We ran r2SCAN on Pd$_3$BiAs (Immm) and found that its permittivity at 633 nm (ε1) is -7.2 and its permittivity at 633 nm (ε2) is 17.